Simulation summary

H-terminated Si(110) (one H per surface Si atom), etch step (*Si)(*SiH)2SiH + HCl(g) → (*Si)(*SiH)SiHCl + *SiH2 (HCl breaking the Si-Si chain bond), computational cell spanning 1.25 nm² in the surface plane | RPBE//r2SCAN+rVV10 (remark: not checked against measurements) | reactant adsorption energy (negative if bound) 0.04 eV | ΔE_rxn from isolated reactants to product 0.71 eV